{"compound": "boron arsenide (BAs)", "space_group": "#216", "system": "relaxed [111] tensile loading at a fixed hydrostatic pressure of 8 GPa, with the pressurized crystal as the stress and strain reference", "method": "r²SCAN", "deformation enthalpy at 1% elongation [meV atom⁻¹]": 1.6, "deformation enthalpy at 2.5% elongation [meV atom⁻¹]": 9.5, "deformation enthalpy at 5% elongation [meV atom⁻¹]": 36.5, "deformation enthalpy at 7.5% elongation [meV atom⁻¹]": 78.7, "deformation enthalpy at 10% elongation [meV atom⁻¹]": 133.4, "deformation enthalpy at 12.5% elongation [meV atom⁻¹]": 197.8}
{"compound": "rhodium (Rh)", "space_group": "#225", "system": "relaxed [111] tensile loading at a fixed hydrostatic pressure of 4 GPa, with the pressurized crystal as the stress and strain reference", "method": "r²SCAN", "remark": "run without spin, though a magnetic state lies lower at the highest stress", "deformation enthalpy at 1% elongation [meV atom⁻¹]": 2.1, "deformation enthalpy at 2.5% elongation [meV atom⁻¹]": 12.6, "deformation enthalpy at 5% elongation [meV atom⁻¹]": 47.3, "deformation enthalpy at 7.5% elongation [meV atom⁻¹]": 99.2}